Mn6Ir2N in Pmma / DFT-r2SCAN / maximum local magnetic moment: 3.81 μB / saturation magnetic polarisation J_s: 0.09 T / magnitude of the spin polarisation P at the Fermi energy: 6 % / FM stabilisation energy against the most favourable competing order: -291.6 meV per magnetic atom
cubic perovskite BaMoO3 in Pm-3m / DFT-r2SCAN / maximum local magnetic moment: 0.82 μB / saturation magnetic polarisation J_s: 0.00 T / magnitude of the spin polarisation P at the Fermi energy: 0.0 %
SrCaFe2O4 in I-42m / r²SCAN+U+rVV10 / maximum local magnetic moment: 3.36 μB / saturation magnetic polarisation J_s: 0.00 T / FM stabilisation energy against the most favourable competing order: -113 meV per magnetic atom
Na4FeOF4 in P21/m / r²SCAN+U / maximum local magnetic moment: 3.32 μB / saturation magnetic polarisation J_s: 0.00 T / FM stabilisation energy against the most favourable competing order: -32 meV per magnetic atom
Cr2CH2 in P-3m1 / r²SCAN+rVV10 / maximum local magnetic moment: 1.99 μB / saturation magnetic polarisation J_s: 0.11 T / magnitude of the spin polarisation P at the Fermi energy: 11 % / FM stabilisation energy against the most favourable competing order: -34.9 meV per magnetic atom
La2I3 in P-3m1 / r²SCAN+rVV10 (remark: the magnetic order is undecided) / maximum local magnetic moment: 0.14 μB / saturation magnetic polarisation J_s: 0.00 T / magnitude of the spin polarisation P at the Fermi energy: 0.0 % / FM stabilisation energy against the most favourable competing order: -1.3 meV per magnetic atom
Cs2NiO2(O2) in C2/c / r²SCAN+U / maximum local magnetic moment: 0.78 μB / saturation magnetic polarisation J_s: 0.15 T
Eu3GaO6 in Cmc21 / DFT-r2SCAN / maximum local magnetic moment: 5.96 μB / saturation magnetic polarisation J_s: 1.49 T / FM stabilisation energy against the most favourable competing order: 4 meV per magnetic atom